DFT results

Janus monolayer PbGeTe2 of SnS type with Ge–Te in the top sublayer and Pb–Te in the bottom sublayer, relaxed from a polar initial structure by r²SCAN+rVV10 (remark: not checked against measurements; another form is lower than the polar one) => valence band maximum relative to the vacuum above (at 0.80 of the way from Γ to X) -4.896 eV, conduction band minimum relative to the vacuum above (at 0.06 of the way from Y to S) -3.667 eV
ML TaOCl2 (structure type: NbOI2), relaxed from a polar initial structure by DFT-PBEsol (remark: not checked against measurements; it has no polar well) => valence band maximum relative to the vacuum above -5.591 eV, conduction band minimum relative to the vacuum above -4.809 eV
bilayer of GaSe-type Ga2SSe (Se-Ga-Ga-S from the bottom) on PtSe2 in AbC AccA stacking, site order bottom to top, uppercase = anion, coherently strained layers by optB86b-vdW (remark: not checked against measurements) => valence band maximum relative to the vacuum above -5.660 eV, conduction band minimum relative to the vacuum above -4.474 eV
1L-Ga2O3 (α-In2Se3 type), relaxed from a polar start, tetrahedral metal below and octahedral metal above by DFT (LDA) (remark: not checked against measurements) => valence band maximum relative to the vacuum above -8.869 eV, conduction band minimum relative to the vacuum above -7.407 eV
monolayer H-MoTe2 on a polar monolayer of α-In2Se3-type Ga2Te3, 2×2 on √3×√3 cells, rotated by 30°, the polar layer strained to fit, the polar layer's dipole towards H-MoTe2, which lies on its fourfold side by HSE06 on r²SCAN+rVV10 geometries (remark: not checked against measurements) => valence band maximum relative to the vacuum above (at 0.47 of the way from Γ to K in the supercell's folded zone) -4.649 eV, share of the valence band maximum on layer 1 from the bottom 100 %, share of the valence band maximum on layer 2 from the bottom 0.00 %, conduction band minimum relative to the vacuum above (at M in the supercell's folded zone) -3.937 eV, share of the conduction band minimum on layer 1 from the bottom 97 %, share of the conduction band minimum on layer 2 from the bottom 3 %
HfSe2-supported ZrSSe layer (S-Zr-Se bottom to top) in AbC AbC registry, site order bottom to top, uppercase = anion, coherently strained layers by rev-vdW-DF2 (remark: not checked against measurements) => valence band maximum relative to the vacuum above -5.700 eV, conduction band minimum relative to the vacuum above -5.388 eV
a bilayer of MoSSe (S-Mo-Se from the bottom) on MoSSe (Se-Mo-S from the bottom) in AbA BcB stacking, at -4% biaxial strain, sites lettered from the bottom, anions in capitals by rev-vdW-DF2 with spin-orbit coupling (remark: not checked against measurements) => valence band maximum relative to the vacuum above (at Γ) -5.140 eV, share of the valence band maximum on layer 1 from the bottom 48 %, share of the valence band maximum on layer 2 from the bottom 52 %, conduction band minimum relative to the vacuum above (at 0.56 of the way from Γ to K) -4.042 eV, share of the conduction band minimum on layer 1 from the bottom 59 %, share of the conduction band minimum on layer 2 from the bottom 41 %
an antiparallel bilayer of MgCl2 on ZrS2 in AbC BaC stacking, sites lettered from the bottom, anions in capitals, strained to a common lattice by HSE06 on r²SCAN+rVV10 geometries (remark: not checked against measurements) => valence band maximum relative to the vacuum above (at Γ) -7.011 eV, share of the valence band maximum on layer 1 from the bottom 100 %, share of the valence band maximum on layer 2 from the bottom 0.00 %, conduction band minimum relative to the vacuum above (at M) -5.073 eV, share of the conduction band minimum on layer 1 from the bottom 100 %, share of the conduction band minimum on layer 2 from the bottom 0.00 %
heterobilayer of PtSSe over HfS2, stacked AbC BaC, with atomic planes Se, Pt, S from the bottom up in the upper layer, site order bottom to top, uppercase = anion, coherently strained layers by rev-vdW-DF2 with spin-orbit coupling (remark: not checked against measurements) => valence band maximum relative to the vacuum above (at 0.41 of the way from Γ to K) -6.432 eV, share of the valence band maximum on layer 1 from the bottom 1 %, share of the valence band maximum on layer 2 from the bottom 99 %, conduction band minimum relative to the vacuum above (at M) -6.158 eV, share of the conduction band minimum on layer 1 from the bottom 99 %, share of the conduction band minimum on layer 2 from the bottom 1 %
bilayer of WSiGeN4 (N-Si-N-W-N-Ge-N from the bottom) on MoSi2N4 in AbBcBbA CaAbAaC stacking, site order bottom to top, uppercase = anion, coherently strained layers by optB86b-vdW (remark: not checked against measurements) => valence band maximum relative to the vacuum above -5.802 eV, conduction band minimum relative to the vacuum above -4.600 eV
1L SnSiSSe (SnS-type, top Si/S, bottom Sn/Se), relaxed from a polar initial structure by DFT-r2SCAN (remark: not checked against measurements; another form is lower than the polar one) => valence band maximum relative to the vacuum above -5.703 eV, conduction band minimum relative to the vacuum above -4.715 eV
4-layer GaS in the AbbA-BccB-AbbA-BaaB stacking order, anion positions in capital letters, lowest atomic plane first by r²SCAN+rVV10 (remark: not checked against measurements) => valence band maximum relative to the vacuum above (at 0.07 of the way from Γ to K) -5.963 eV, share of the valence band maximum on layer 1 from the bottom 14 %, share of the valence band maximum on layer 2 from the bottom 38 %, share of the valence band maximum on layer 3 from the bottom 36 %, share of the valence band maximum on layer 4 from the bottom 12 %, conduction band minimum relative to the vacuum above (at M) -3.881 eV
MoSi2N4/MoSi2N4 bilayer at 0° twist in AbBcBbA BcCaCcB registry, at 4 GPa vertical pressure, sites listed from the bottom up, capitals for anions by DFT (LDA) (remark: not checked against measurements) => valence band maximum relative to the vacuum above -5.167 eV, conduction band minimum relative to the vacuum above -3.781 eV
a bilayer of GaSe-type Ga2SSe (S-Ga-Ga-Se from the bottom) on SnS2 in AbC BaaB stacking, sites lettered from the bottom, anions in capitals, strained to a common lattice by rev-vdW-DF2 with spin-orbit coupling (remark: not checked against measurements) => valence band maximum relative to the vacuum above (at 0.24 of the way from Γ to K) -5.974 eV, share of the valence band maximum on layer 1 from the bottom 10 %, share of the valence band maximum on layer 2 from the bottom 90 %, conduction band minimum relative to the vacuum above (at M) -5.221 eV, share of the conduction band minimum on layer 1 from the bottom 99 %, share of the conduction band minimum on layer 2 from the bottom 1 %
a bilayer of α-In2Se3-type Al2Se3 (fourfold side down) in AbBcA CaAbC stacking, sites lettered from the bottom, anions in capitals by optB86b-vdW (remark: not checked against measurements; rough, as the gap is nearly or fully closed) => valence band maximum relative to the vacuum above -6.593 eV, conduction band minimum relative to the vacuum above -6.511 eV
parallel bilayer of GaSe-type AlS on GaS in AbbA BccB stacking, site order bottom to top, uppercase = anion, coherently strained layers by rev-vdW-DF2 with spin-orbit coupling (remark: not checked against measurements) => valence band maximum relative to the vacuum above (at 0.20 of the way from Γ to K) -6.163 eV, share of the valence band maximum on layer 1 from the bottom 55 %, share of the valence band maximum on layer 2 from the bottom 45 %, conduction band minimum relative to the vacuum above (at M) -4.333 eV, share of the conduction band minimum on layer 1 from the bottom 9 %, share of the conduction band minimum on layer 2 from the bottom 91 %
antiparallel bilayer of GaSe-type AlSe on GaSe in AbbA BaaB stacking, site order bottom to top, uppercase = anion, coherently strained layers by HSE06 on r²SCAN+rVV10 geometries (remark: not checked against measurements) => valence band maximum relative to the vacuum above (at 0.18 of the way from Γ to K) -6.039 eV, share of the valence band maximum on layer 1 from the bottom 60 %, share of the valence band maximum on layer 2 from the bottom 40 %, conduction band minimum relative to the vacuum above (at M) -3.725 eV, share of the conduction band minimum on layer 1 from the bottom 11 %, share of the conduction band minimum on layer 2 from the bottom 89 %
bilayer of GaSe-type GaInS2 (S-Ga-In-S from the bottom) in AbbA BccB stacking, anion positions in capital letters, lowest atomic plane first by DFT (LDA) (remark: not checked against measurements) => valence band maximum relative to the vacuum above -6.519 eV, conduction band minimum relative to the vacuum above -5.056 eV
antiparallel bilayer of H-WTe2 on HfS2 in AbC BaB stacking, site order bottom to top, uppercase = anion, coherently strained layers by HSE06 on r²SCAN+rVV10 geometries (remark: not checked against measurements; rough, as the gap is nearly or fully closed) => valence band maximum relative to the vacuum above (at K) -5.039 eV, share of the valence band maximum on layer 1 from the bottom 0.00 %, share of the valence band maximum on layer 2 from the bottom 100 %, conduction band minimum relative to the vacuum above (at M) -5.014 eV, share of the conduction band minimum on layer 1 from the bottom 100 %, share of the conduction band minimum on layer 2 from the bottom 0.00 %
ML NbOBr2 (structure type: NbOI2), uniaxially strained by +2% along the halide-bridged axis, chain direction fixed, relaxation started from a polar structure by DFT-PBEsol (remark: not checked against measurements) => valence band maximum relative to the vacuum above -5.597 eV, conduction band minimum relative to the vacuum above -4.867 eV
monolayer ZrSSe on monolayer GaSe, S-Zr-Se from the bottom, in AbbA CaB stacking, site order bottom to top, uppercase = anion, coherently strained layers by rev-vdW-DF2 (remark: not checked against measurements) => valence band maximum relative to the vacuum above -5.989 eV, conduction band minimum relative to the vacuum above -5.369 eV
heterobilayer of ZrSSe over SnSe2, stacked AbC AcB, with atomic planes S, Zr, Se from the bottom up in the upper layer, site order bottom to top, uppercase = anion, coherently strained layers by r²SCAN+rVV10 (remark: not checked against measurements) => valence band maximum relative to the vacuum above (at 0.24 of the way from Γ to M) -6.333 eV, share of the valence band maximum on layer 1 from the bottom 99 %, share of the valence band maximum on layer 2 from the bottom 1 %, conduction band minimum relative to the vacuum above (at M) -5.334 eV, share of the conduction band minimum on layer 1 from the bottom 64 %, share of the conduction band minimum on layer 2 from the bottom 36 %
bilayer of GaSe-type GaInSe2 (Se-Ga-In-Se from the bottom) on SnSe2 in AbC BaaB stacking, site order bottom to top, uppercase = anion, coherently strained layers by r²SCAN+rVV10 (remark: not checked against measurements) => valence band maximum relative to the vacuum above (at 0.25 of the way from Γ to K) -6.246 eV, share of the valence band maximum on layer 1 from the bottom 14 %, share of the valence band maximum on layer 2 from the bottom 86 %, conduction band minimum relative to the vacuum above (at M) -5.581 eV, share of the conduction band minimum on layer 1 from the bottom 99 %, share of the conduction band minimum on layer 2 from the bottom 1 %